Task: estimate the r2SCAN ΔSCF on r2SCAN+rVV10 geometries result for a surface Ti atom (bonded to 5 O, and to F of the adsorbate; 0.8 Å below the adsorbate-free surface's top heavy atom) beside intact adsorbed hexafluoroacetylacetone (enol) on bare anatase TiO2(101) (coverage 0.86 per nm²) (remark: its lab check passed, but had no case like this; at best metastable, as a reacted form is lower; less sure for a transition metal in a compound).
Answer: Ti 2p3/2 initial-state shift vs. the substrate line -0.41 eV